| Formula | Theory | Remark | Site-exchange rate per path with a top-layer atom, 25 °C [s⁻¹] | Site-exchange rate per path with a top-layer atom, 100 °C [s⁻¹] | Site-exchange rate per path with a top-layer atom, 250 °C [s⁻¹] | Site-exchange rate per path with a top-layer atom, 400 °C [s⁻¹] |
|---|---|---|---|---|---|---|
| single Cu adatom on the Cu_0.75Pt_0.25 surface alloy on Cu(100) (alloyed in the top layer only) | transition-state theory on RPBE with r2SCAN+rVV10's prefactor | not checked against measurements; the added element's arrangement is assumed; the prefactor is assumed, and may be tenfold off | 9.2e-06 | 0.032 | 340 | 58000 |